Cd<sub>2</sub>Mg<sub>2</sub>S<sub>2</sub>SeTe (P4/mmm) | r2SCAN meta-GGA | length of lattice vector a 5.617 angstrom | c lattice constant 5.612 angstrom | density ρ 5.104 g/cc | mean nearest-neighbour distance 2.806 angstrom
Cl<sub>7</sub>IMo<sub>2</sub>O<sub>2</sub> (P1) | r2SCAN+rVV10 | length of lattice vector a 6.288 angstrom | unit cell dimension b 6.496 angstrom | c lattice constant 7.936 angstrom | density ρ 3.432 g/cc | mean nearest-neighbour distance 2.130 angstrom | minimum first-shell distance around O 1.701 angstrom
Al<sub>2</sub>MgO<sub>6</sub>Sn (P-3m1), at 3 GPa | HSE06+D3 | length of lattice vector a 3.063 angstrom | c lattice constant 13.20 angstrom | density ρ 4.535 g/cc | mean nearest-neighbour distance 1.864 angstrom | minimum first-shell distance around Mg 2.077 angstrom | maximum first-shell Mg–neighbour separation r<sub>max</sub> 2.077 angstrom
S<sub>5</sub>Se<sub>3</sub>Sn<sub>2</sub>Zr<sub>2</sub> (P3m1), at 2 GPa | HSE06+D3 | length of lattice vector a 3.671 angstrom | c lattice constant 23.32 angstrom | density ρ 4.984 g/cc | mean nearest-neighbour distance 2.579 angstrom | minimum first-shell distance around Se 2.651 angstrom | maximum first-shell Se–neighbour separation r<sub>max</sub> 2.670 angstrom